## monoclinic InAl2Sb3 (Cm, no. 8), neutral In vacancy (V_In), relative to the pure elements, supercell of 30 atoms
r2SCAN results
energy of formation: 3.0 eV

## tetragonal In5AlP6 (P-4m2, no. 115), Te-on-P substitution (Te_P) (site 2 of 3), on 1 of 12 sublattice sites
PBE results
a: 4.206 Å
cell length c: 17.93 Å
doped-site bond distance d_avg, averaged over the 4 nearest neighbours: 2.892 Å
change in average atomic volume: 4.095 %

## trigonal InBP2 (P3m1, no. 156)
PBE results
V/N: 19 Å3/atom

## tetragonal Ti3Nb2N5 (I4/mmm, no. 139), P-on-N substitution (P_N) (next to 6 Ti), 10% P substitution
r2SCAN results
electronic DOS in a window of about ±0.4 eV centered on the Fermi energy: 0.430 states/eV per atom

## BaSrF2Cl2 (Imma), (110) surface, 4.3 Å film
HSE06@PBE results
theoretical Eg (direct): 6.868 eV

## trigonal CdHgZnS3 (P3m1, no. 156)
PBE results
V/N: 24 Å3/atom

## TaMo2N3 (R32)
PBE results
V/N: 10 Å3/atom

## orthorhombic In3Al2As2Sb3 (100) surface (Imm2, no. 44), slab thickness = 6.7 Å
PET-OMat-S (machine-learned potential) results
E_surf: 0.5 J m-2